Computed values

PW91 gives orthorhombic Ni₂GeSi in Pmn2₁ (-1% uniaxial strain parallel to [010]) a mean density of states in a window of roughly ±0.2 eV centred on EF of 0.282 states/eV per atom.
GFN1-xTB (tight binding) predicts that W3VS8 in Pmm2 has a K0 of 55 GPa.
r²SCAN predicts that tetragonal Ge₂SeTe in P4/mmm (pressure: 1.5 GPa) has a lowest zone-center optical phonon frequency (negative if imaginary) of -120.3 cm^-1.
PET-MAD-S 1.6+D3(BJ) (machine-learned potential) gives rhombohedral ZnMg₆O₇ in R3̄m (+2.4% (0001) biaxial strain) an E_strain of 12.85 meV per atom and an average of the two in-plane principal stresses (tension taken as positive) of 8.896 GPa.